Computed values

interstitial O near the interface of amorphous HfO2 on amorphous InGa3Zn2O8, 1.0 Å into the amorphous InGa3Zn2O8 from interface 2, bonded to 1 Hf + 1 In + 2 O at charge +2, bonded to 2 Hf + 1 In at charge -2; r2SCAN meta-GGA (remark: one site in one model; shallow levels aren't counted; the defect moves or rebonds away from this site); q(E$_{F}$ = E$_{VBM}$), a-InGa$_{3}$Zn$_{2}$O$_{8}$: 1 e; stable charge q with the Fermi energy at the amorphous InGa$_{3}$Zn$_{2}$O$_{8}$ conduction-band edge: -2 e